Calculated properties

- Rh atom inserted into amorphous HfAl$_2$O$_5$, charge state q = +3, electron chemical potential at midgap, average over the cells' most stable sites: HSE06 on r2SCAN geometries (remark: not checked against measurements; a learned potential made the glass; the glass settled further in some cells) solution energy relative to an isolated Rh atom -1.12 eV
- reduced-density amorphous InGaZnO$_4$ (ρ = 5.53 g cm⁻³), O atom (neighbours Ga at 1.82 Å (which has 4 O), Ga at 1.86 Å (4 O), Zn at 2.02 Å (4 O); 2.41 Å from the defect) at an O vacancy (charge +2; the missing O was bonded to 3 Ga and 1 Zn; nearest metals Ga at 2.1 Å, Zn at 2.3 Å, Ga at 2.4 Å, Ga at 2.4 Å and Ga at 3.1 Å): LAK with a full core hole on r2SCAN geometries (remark: such values missed their lab check; a learned potential made the glass) O K-edge absorption onset shift relative to the same atom without the defect 0.15 eV, ΔE$_{centroid}$ (O K-edge XAS, relative to the same atom without the defect) -0.29 eV
- amorphous In-Ga oxide (In:Ga = 1:2), O atom (neighbours Ga at 1.82 Å (which has 4 O), Ga at 1.84 Å (4 O); 3.78 Å from the defect) at an O vacancy (charge 0; the missing O was bonded to 2 In and 1 Ga; nearest metals In at 1.6 Å, Ga at 1.8 Å, In at 2.7 Å, Ga at 3.0 Å and Ga at 3.3 Å): LAK on r2SCAN geometries (remark: such values missed their lab check; a learned potential made the glass) nuclear quadrupole coupling constant C_Q of ¹⁷O 3.91 MHz, EFG asymmetry parameter η 0.85
- Ir(111) (clean), band of the in-plane vibration of H bonded to three Ir (the lower in wavenumber of 2 such; one mode per cell) at the reacting site before the step NMe2* + H* → HNMe2 (earlier: HNMe2 dissociates at a bond to H), computational cell 1.0 nm² in area: GGA-PBEsol (remark: not checked against measurements) infrared band strength per cell for out-of-plane polarisation 0.0 km/mol
- SnS$_2$-supported ZrSSe layer (S-Zr-Se upward) in AbC BaC registry, stacking sequence read from the bottom up, capital letters denote anions, lattice-matched by strain: HSE06-D3(BJ) on r2SCAN+rVV10 geometries (remark: not checked against measurements; sensitive to the layer spacing, which this method didn't relax) total energy minus that of the AbC AcB-stacked structure -18.13 meV per unit cell
- Σ5 (670)/(9-20)[001] asymmetric tilt grain boundary in fcc Rh: LAK + Landauer transport (remark: the same calculation in r2SCAN missed its lab check) specific resistance 0.430 fΩ m², average probability that an electron coming from the (670) grain is reflected 50.0 %, average probability that an electron coming from the (9-20) grain is reflected 50.9 %, area-normalised Landauer conductance, G/A 1.175 ×10¹⁵ S/m²
- Mn substituting for Ru at the Σ7 (321)[-111] symmetric tilt grain boundary in CsCl-type RuAl, one solute per 1.00 nm² of GB, occupying the Ru site that is most compressed: r2SCAN meta-GGA (remark: not checked against measurements) solute binding energy relative to a substitutional site in bulk RuAl, negative if bound -0.17 eV
- hydroxylated monoclinic ZrO2(-111), with 4.5 bridging OH per nm², Hf atom (bonded to 6 C and 2 Cl, and to 2 O of the surface) of intact adsorbed HfCp2Cl2, coverage 0.75 per nm²: r2SCAN on r2SCAN+rVV10 geometries (remark: partly dissociated, with a bond stretched by over 18%; at best metastable, as a reacted form is lower; a bond of the surface opens) ground-state Bader charge of Hf 2.36 e, Hf Bader charge (core-hole state, incl. hole charge) 2.27 e, increase in the adsorbate's Bader electron population with the core hole (an overestimate of the charge transfer) 0.28
- wurtzite AlN co-doped with Mg (8.33% of cation sites) and Si (8.33% of cation sites), (0001) film, -3% biaxial strain, Al$_{40}$Mg$_4$Si$_4$N$_{48}$ SQS cell, homogeneous polarization switching via the h-BN-like structure: HSE06 on r2SCAN+rVV10 geometries (remark: not checked against measurements) ferroelectric switching barrier 661.9 meV per formula unit
- Ta(110) (clean surface), B atom (in BCl2; bonded to 2 Cl, and to 3 Ta of the surface) of the adsorbed product of the step BCl3 → BCl2* + Cl*, adsorbed at an areal density of 0.81/nm²: r2SCAN ΔSCF on r2SCAN+rVV10 geometries (remark: not checked against measurements; the product may have lower forms) XPS chemical shift of B 1s vs. B bonded to 3 Cl in BCl$_3$(g) (adsorbate-free surface work function added) -5.58 eV, boron 1s chemical shift (initial-state part, relative to boron bonded to 3 Cl in BCl$_3$ vapour, after adding the work function of the surface without adsorbates) -1.80 eV, final-state (FS) term of the B 1s CLS (ref. B bound to 3 Cl in BCl$_3$ gas, adsorbate-free surface WF added) -3.78 eV
- CH$_3$CHCH$_2$NCH$_3$* → CH$_3$CHCHNCH$_3$* + H* on θ-CuAl$_2$(101) (Al/Cu-terminated): harmonic transition-state theory on rev-vdW-DF2 (remark: this method missed its lab check on barriers) log10 k$_b$ (s⁻¹ per site, unit coverages) at 300 °C 4.4
- (101) surface of α-cristobalite SiO$_2$ with a single-silanol density of 4.9 nm⁻², surface O atom (bonded to Si, and to Ni of the adsorbate; accepting an H bond from O; level with the adsorbate-free surface's top heavy atom) beside the adsorbed product of the step O-Ni(C5H5)* + H2S → O-Ni(SH)* + CpH (earlier: NiCp2 binds at O-H and loses Cp as CpH), adsorbed at an areal density of 0.61/nm²: PBEsol ΔSCF on r2SCAN+rVV10 geometries (remark: its lab check passed, but had no case like this; the product may have lower forms) binding energy E$_b$ of the oxygen 1s level with respect to the vacuum level of the surface without adsorbates (calibrated to one measured line) 536.81 eV, O 1s binding energy shift relative to the substrate peak -1.14 eV
- the gas-phase protolysis Ir(EtCp)(CO)2 + N2H4 → Ir(NH2NH)(CO)2 + EtCpH, EtCpH: 1-ethylcyclopentadiene: ωB97M-V//ωB97X-D3(BJ) transmission coefficient κ (Eckart tunneling, highest TS, 100 °C) 1.1, transmission coefficient κ (Eckart tunneling, highest TS, 200 °C) 1, transmission coefficient κ (Eckart tunneling, highest TS, 300 °C) 1, transmission coefficient κ (Eckart tunneling, highest TS, 400 °C) 1
- beta-gallium oxide [C2/m], sulfur at the oxygen position, O site with 3 Ga ligands, mean bond length 1.91 Å, net spin moment 0 μB when the charge is +2 and 1 μB when it is +1: DD-r2SCAN (remark: a lower electronic state was found; one charge is never the lowest (negative U); from an extrapolated curve; such values missed their lab check) structural relaxation energy of the q = +1 state from the atomic positions of the q = +2 state 2.83 eV
- Ni on Ta's site in amorphous Ni50Ta50, mean over sites: PBEsol on r2SCAN geometries (remark: the same calculation in r2SCAN missed its lab check; a learned potential made the glass; only 2 sites gave a value; sites were chosen for an easy hop of the host's atom) difference in vacancy-mediated diffusion activation energy from Ta self-diffusion, taken as barrier difference less vacancy binding energy 0.94 eV
- α-alumina [R-3c], interstitial hydrogen atom complexed with zirconium at the aluminum position, charge -1, spin 1/2, about C1 symmetry, nucleus: Al with 6 O at 1.83 to 1.98 Å, 3.66 Å from the atom with the most spin: PBEsol on HSE06 geometries (remark: the isotropic part lacks core polarization) ²⁷Al Fermi contact coupling A$_{iso}$ 13.5 MHz, ²⁷Al dipolar hyperfine coupling b (A$_∥$ = a$_{iso}$ + 2b) 0.64 MHz
- Ge(100)-(2×1), with one OH and one H on each dimer, and every OH on the same side of the row, band of the C-C stretch of CH3 bonded to C (mixed with the N-C stretch of CH3 bonded to N; the highest in wavenumber of 3 such; one mode per cell) at the reacting site after the step O-H* + Hf(NEtMe)4 → O-Hf(NEtMe)3* + HNEtMe, 1.3 nm² cell: GGA-PBEsol (remark: the product may have lower forms) avg. bond length (stretching bonds) 1.514 Å
- O vacancy with added N near the amorphous HfO$_2$/amorphous SiO$_2$ interface (model 2), depth in a-HfO$_2$ = 1.0 Å, relative to interface 1: HSE06 hybrid DFT (remark: one site in one model; a metastable level; includes a wider rearrangement of the stack; an unsure charge correction; this method missed its lab check) (+4/+3) charge transition level above the a-HfO$_2$ VBM 2.08 eV
- gaseous SnEt4, name: tetraethyltin: G0W0@ωB97X-D3(BJ)//ωB97X-D3(BJ) binding energy of occupied level 1, counted from the highest, with levels of like energy grouped 9.3 eV
- zinc blende AlN co-doped with 37.5% Mg and 12.5% Mo on the cation sites, zero pressure, one Al$_{24}$Mg$_{18}$Mo$_6$N$_{48}$ SQS: r2SCAN+rVV10 (remark: not checked against measurements; an electronic state is unsure; a structure has almost no gap, so the k-mesh may be too coarse) ΔE relative to wurtzite 6.7 meV per formula unit
- alpha-quartz germanium dioxide [P3$_1$21], hafnium at the germanium position, charge +1, spin 1/2, about C1 symmetry, nucleus: Hf with 4 O at 1.90 to 2.11 Å, part of the defect, 2.11 Å from the atom with the most spin: HSE06 hybrid DFT (remark: the isotropic part lacks core polarization) hafnium-177 hyperfine interaction tensor eigenvalue closest to zero -26.9 MHz, intermediate-magnitude principal value of the ¹⁷⁷Hf hyperfine tensor -28.9 MHz, ¹⁷⁷Hf HFC principal value A$_{ii}$ (greatest in magnitude) -31.4 MHz
- SiC [P63mc], 6H polytype, in tension along [10-10], other stresses relaxed: r2SCAN meta-GGA transverse strain ε_[-12-10] under an applied tensile strain of 15% -1.3 %, transverse strain ε_[-12-10] under an applied tensile strain of 17.5% -1.3 %, transverse strain ε_[-12-10] under an applied tensile strain of 18.8% -1.3 %, transverse strain ε_[-12-10] under an applied tensile strain of 20% -1.3 %
- hydroxylated monoclinic HfO$_2$(001) surface (7.6 bridging OH/nm²), F atom (bonded to Xe, and to Hf of the surface) of intact adsorbed XeF2, adsorbed at an areal density of 0.95/nm²: r2SCAN ΔSCF on r2SCAN+rVV10 geometries (remark: its lab check passed, but had no case like this; at best metastable, as a reacted form is lower; less sure, as electrons probably drifted into a level that the hole pulls down) binding energy E$_b$ of the fluorine 1s level with respect to the vacuum level of the surface without adsorbates (calibrated to one measured line) 690.65 eV
- HCOOH* → HCOO* + H* on Ru(10-15) with 1.2 chd per nm², 1.69 nm² cell, chd: 1,3-cyclohexadiene: r2SCAN+rVV10//rev-vdW-DF2 (remark: the same calculation in rev-vdW-DF2 missed its lab check on clean surfaces' barriers) activation energy (E$_a$) relative to the adsorbed reactant state 0.42 eV, reverse reaction barrier with respect to separately adsorbed products 1.76 eV